We ran r²SCAN on vanadium (V, which isn't a vacancy) on Si's site in beta-Si3N4 [P63/m] (net spin 1 μB at charge 0 and 2 μB at charge -1) (remark: such values missed their lab check) and found that its 0 K emission peak width (FWHM) for capture of a CBM electron by the 0 charge state is 0.58 eV and its spectral width of the emission at T = 0 K (h⁺ capture, initial q = -1) is 0.57 eV. We ran LAK on r2SCAN geometries on an O atom (bonded to 1 In, 1 Ga and 1 Zn; to 2 In, 1 Ga and 1 Zn without the defect; 2.36 Å from the defect) at an O vacancy holding two H (charge +2; as one H on metal and a hydroxyl; the missing O was bonded to 2 Ga and 1 Zn; nearest metals Ga at 1.8 Å, Zn at 1.9 Å, Ga at 2.4 Å, In at 2.8 Å and Zn at 3.6 Å) in amorphous InGaZnO4 (cooled at 270 K/ps) (remark: such values missed their lab check; a learned potential made the glass; includes a lasting rearrangement of the glass) and found that its ¹⁷O C_Q is 3.79 MHz. When a free-standing (010) slab of monoclinic (P21/c) HfO₂ with 4 cation layers (uncovered surfaces) is calculated with r2SCAN+rVV10 (remark: this method missed its lab check; it may have no barrier to the lower form; only metastable), the surface relaxation of the metal-layer spacing d_1,2 compared with the bulk crystal (first layer outermost, mean of both surfaces) is -0.2 % and the surface relaxation of the metal-layer spacing d_2,3 compared with the bulk crystal (first layer outermost, mean of both surfaces) is 0.9 %. We ran a mean-field microkinetic model on optB88-vdW//rev-vdW-DF2 (worse than guessing on published processes) on thermal ALD of Al3Sc on Al/Sc-terminated Al3Sc(111) from Sc(Me-amd)Cp2, then AlCl3, then H2 (doses: 10 Pa for 2 s then 100 Pa for 10 s then 100 Pa for 10 s, with 5 s purges, Me-amd: N,N'-dimethylacetamidinate) (remark: this model missed its lab check; the model has no sink for the precursor's carbon, so any that stays limits growth; saturation is unsure, as dense layers rebuild the surface; etching, with solid C favoured; that may be false, as this functional puts deposition too far uphill; the amount may depend on the film's assumed reach) and found that its net GPC (Al, 400 °C) is -11 atoms/nm² and its net GPC (Sc, 400 °C) is -3.8 atoms/nm². We ran r2SCAN+rVV10 on the reaction Si2Cl6 → Si2Cl5* + Cl* at a full inhibitor layer of butanethiol (bound by BuSH → C4H9S* + ½ H2; 6.1 per nm²), less one molecule per cell, on bare copper(111) (A = 1.48 nm² per cell) (remark: the inhibitors move aside, over an unknown barrier) and found that its QTAIM charge of the reacting Si atom at the transition state is 2.10 e and its QTAIM charge of the reacting Cl atom at the transition state is -0.72 e. When the reaction Mo(CH3NCH2)* → Mo* + CH3NCH2* on Mo/N-terminated β-Mo2N(001) is calculated with harmonic transition-state theory on rev-vdW-DF2 (remark: this method missed its lab check on barriers; the barrier may be too low, as DFT didn't follow the whole path), the log10 of the forward rate constant in s⁻¹ at 200 °C is 6.4, the log10 of the forward rate constant in s⁻¹ at 300 °C is 7.7, the log10 of the forward rate constant in s⁻¹ at 400 °C is 8.6 and the log10 k_b (s⁻¹ per site, unit coverages) at 300 °C is 6.8. We ran r2SCAN with semicore states on an O atom (bonded to 2 In, 1 Ga and 1 Zn at 1.82 to 2.34 Å) in amorphous mixed oxide of indium, gallium and zinc in the atomic proportions 1:4:1 (no defects, quench #1) (remark: such values missed their lab check; a learned potential made the glass) and found that its ¹⁷O C_Q is -3.83 MHz. We ran rev-vdW-DF2 on CH₃CH₂CH₃(ads) on HfN(100) with Hf/N termination (remark: the program warned about an electronic state) and found that its ΔE_ZPE,ads is 0.01 eV, its net Bader charge of the adsorbate is -0.09 e, its work function change upon adsorption at one adsorbate per 1.03 nm² is -0.35 eV and its highest adsorbate normal-mode frequency (harmonic approximation) is 2999 1/cm. When one Ne atom on free-standing graphene with a six-atom hole (one ring) is calculated with HSE06-D3(BJ) on r2SCAN+rVV10 geometries (remark: r2SCAN+rVV10 missed its lab check on the few such cases measured), the ΔE_ads in the physisorption well (negative when bound) is -0.042 eV. When gaseous (CH3)2CN is calculated with ωB97M-V//ωB97X-D3(BJ) (remark: not checked against measurements), the adiabatic ionization energy (rearranged cation) is 6.21 eV. When the gas-phase dissociative electron attachment e⁻ + LaCl2(NEtMe) → LaCl(NEtMe) + Cl⁻ is calculated with PBE0-D3(BJ)//ωB97X-D3(BJ) (remark: not checked against measurements), the 0 K thermochemical threshold energy is 1.84 eV. When cubic Laves phase Al2La [Fd-3m] ((001) top surface, current along [110], single crystal with fully diffuse surfaces) is calculated with r2SCAN + a Boltzmann size-effect model (remark: not checked against measurements; its bulk resistivity comes from a calculation that missed its lab check), the resistivity of a 5 nm wide square wire at 295 K is 83.9 μΩ-cm, the resistivity of a 10 nm wide square wire at 295 K is 67.1 μΩ-cm and the resistivity of a 20 nm wide square wire at 295 K is 58.9 μΩ-cm. We ran B3LYP-D4/C-PCM with no outer waters on aqueous [Ag(NH3)3]⁺ (distorted T-shaped, singlet) and found that its bond distance d(N–H) for the H with the most positive atomic charge is 1.023 Å, its vibrational zero-point energy is 292.0 kJ mol⁻¹, its harmonic frequency of the symmetric silver–ligand stretching mode is 312 1/cm and its ligancy of Ag is 3. We ran PBE0-D3(BJ)//ωB97X-D3(BJ) on the gas-phase dissociative ionization e⁻ + iPrCp → C5H4 (SMILES [C]1C=CC=C1) + iPr⁺ + 2 e⁻ (parent molecule: isopropylcyclopentadienyl radical) (remark: not checked against measurements) and found that its 0 K thermochemical threshold energy is 11.59 eV. When H diffusing interstitially in PtAl₂ [Fm-3m] (tunneling neglected) is calculated with r2SCAN + harmonic transition-state theory (remark: not checked against measurements; the saddle has a very soft mode, so its vibrations are rough), the log₁₀ D (D in m²/s) at 100 °C is -9.2, the log₁₀ D (D in m²/s) at 400 °C is -7.9, the log₁₀ D (D in m²/s) at 800 °C is -7.3, the Arrhenius activation energy E_a of diffusion at 400 °C is 0.21 eV and the log₁₀ of the diffusivity prefactor in m²/s at 400 °C is -6.4. When the reaction O-H* + MoCl5 → O-MoCl4* + HCl at a full inhibitor layer of dichlorodimethylsilane (bound by SiMe2Cl2 + H* → SiC2H6Cl* + HCl; 3.6 per nm²) on amorphous Al₂O₃ surface with an OH density of 7.2 nm⁻² (A = 1.11 nm² per cell) is calculated with rev-vdW-DF2//r2SCAN+rVV10 (remark: not checked against measurements; from a constrained structure, not a true saddle; one patch of a glass that a learned potential made; the slab has a lower form), the energy of the transition state with respect to the separated reactants is 4.28 eV, the activation energy E_a referenced to the adsorbed state is 4.74 eV and the change in transition-state energy on inhibition, inhibited minus uninhibited, most favourable site on each surface is 5.29 eV. We ran rev-vdW-DF2//r2SCAN+rVV10 on the reaction Mo(MeCp)(CO)2(NO) → O* + C8H7MoNO2* (Mo(MeCp)(CO)2(NO) = dicarbonyl(methylcyclopentadienyl)(nitrosyl)molybdenum) at a full inhibitor layer of acetylacetone (enol) (bound by Hacac → C5H7O2* + ½ H2; 2.7 per nm²), less one molecule per cell, on bare tungsten(110) (A = 1.48 nm² per cell) (remark: not checked against measurements) and found that its reaction energy with the products still adsorbed, referenced to the separated reactants is -8.70 eV. When defect complex of Mg_In and H near the interface of amorphous Al₂O₃ on amorphous In₃GaZn₂O₈ (depth in a-In₃GaZn₂O₈ = 2.4 Å, relative to interface 1) is calculated with r²SCAN (remark: one site in one model; one charge is only metastable; the same calculation in HSE06 missed its lab check), the 0/-2 CTL referenced to the VBM of amorphous In₃GaZn₂O₈ is 2.98 eV. We ran r2SCAN with HSE06 band edges on Ta on Mg's site in rutile MgF2 [P42/mnm] (with the pure elements as reservoirs) (remark: an unsure finite-size correction; not checked against measurements) and found that its formation energy with the Fermi level at midgap is 3.99 eV and its defect charge state q (E_F at midgap) is 2 e. When an O atom (in C5H10O2; bonded to H and C) of reacted tBuCOOH (turned into C6H13O2 (with CH3 from the slab, on Si)) on amorphous SiO2 with 4.1 Si-CH3 per nm² (coverage 0.69 per nm²) is calculated with PBEsol ΔSCF on r2SCAN+rVV10 geometries (remark: its lab check passed, but had no case like this; one small patch, and a learned potential made the glass; other products may be lower), the O 1s core-level binding energy (CLBE, from the surface's pre-adsorption vacuum level, aligned to one measured peak) is 537.83 eV and the O 1s chemical shift referenced to the substrate's own O 1s line is 0.52 eV. When anatase-type TiO₂ with Ti-site co-doping by 2 Ga and 1 W per 8 formula units (lowest-energy configuration found, relaxed at zero stress, space group Cm, ideal anatase axes a ≤ b, single domain, clamped, 0 K) is calculated with PBEsol (remark: the same calculation in r2SCAN+rVV10 missed its lab check), the effective k value along b over ±1 MV/cm is 45.2, the induced polarisation along the b axis at 1 MV/cm, in the stiffer sense is 3.81 μC/cm2, the energy storage density at 1 MV/cm along b, in the stiffer direction is 1.85 J/cm³, the b-axis polarization induced by a 1 MV/cm field of the softer polarity is 4.02 μC/cm2 and the W_st (1 MV/cm, E ∥ b, softer sense) is 1.99 J/cm³. When an O atom (neighbours Ga at 1.86 Å (which has 4 O), Zn at 1.97 Å (4 O), Zn at 2.09 Å (5 O); H at 2.10 Å; 2.09 Å from the defect) at an O vacancy holding two H (charge +1; as two H on metals; the missing O was bonded to 2 Ga and 2 Zn; nearest metals Ga at 2.2 Å, Zn at 2.4 Å, Ga at 2.4 Å, Zn at 2.6 Å and Ga at 3.6 Å) in amorphous Ga-Zn-O with Ga:Zn = 2:1 is calculated with HSE06 on r2SCAN geometries (remark: a learned potential made the glass; this form is never the stable one in HSE06), the integrated s spin density within the atom's PAW sphere is 0.006 electrons and the spin-up minus spin-down p occupancy of the atom's PAW sphere is 0.150 electrons. When a Br atom (bonded to 3 Rh of the surface) of adsorbed atomic Br on clean (111) surface of rhodium (at a coverage of 1.01/nm²) is calculated with PBEsol ΔSCF on r2SCAN+rVV10 geometries (remark: not checked against measurements), the Br 3d5/2 binding energy plus the adsorbate-free surface's work function minus the 3d5/2 binding energy of Br bonded to H in gaseous HBr is -2.87 eV. We ran r2SCAN + dilute-defect thermodynamics on a Li self-interstitial in Al₃Li [Pm-3m] (lowest-energy non-dumbbell interstitial found, in an open site) (remark: not checked against measurements) and found that its E_f^eff (300 °C, stoichiometric) is 2.27 eV, its apparent defect formation energy at 300 °C, 0.2 at.% excess Al is 2.35 eV and its apparent defect formation energy at 300 °C, 0.2 at.% excess Li is 2.19 eV.